AsGaIn3Sb3 [Pm, no. 6] by r2SCAN → calculated band gap 0.00 eV
Ni3RuY4 [I4/mmm, no. 139], +1.5% biaxial strain in the (001) plane, other dimensions held by HSE06 → calculated band gap 0.00 eV
Li5HF4 [R-3m], +4.5% biaxial strain in the (0001) plane by LDA → calculated band gap 4.88 eV
chalcopyrite AgAlS2, +2% biaxial strain in the (100) plane by B1WC → calculated band gap 2.95 eV [lab value: unstrained AgAlS2 (chalcopyrite, I-42d): band gap = 3.13 eV]